Simulation summary

crystal	symmetry	theory	result
Ga₃ScO₆	R3, #146	r²SCAN	compression modulus 216 GPa
Hf₃O₃N₂	Cmc2₁, #36	HSE06	calculated smallest valence-to-conduction band separation at the same k-point 4.62 eV